{"compound": "Ag2CdGeSe3Te", "space_group": "Cm, No. 8", "system": "ε_[100] = +1%, uniaxial", "method": "MACE-MPA-0+D3(BJ) (machine-learned potential)", "volume [Å³ per atom]": 27.5}